Simulation summary

At the PBEsol level, the (101) facet of Co2B (dicobalt boride) (space group #140) (6.4 Å slab) shows a magnetic moment of 0.72 μ_B/atom.